{"compound": "K2CdThTe2S2", "space_group": "P2/m", "method": "PET-MAD-S 1.6+D3(BJ) (machine-learned potential)", "remark": "doubtful: the cell and its end members may not have kept one structure", "K2CdThTe4–K2CdThS4 mixing energy (P2/m endmembers as reference) [meV atom⁻¹]": -8.425}
{"compound": "K2CdThTe3S", "space_group": "Pm", "method": "DFT-PBEsol", "remark": "doubtful: the cell and its end members may not have kept one structure", "K2CdThTe4–K2CdThS4 mixing energy (P2/m endmembers as reference) [meV atom⁻¹]": 13.78}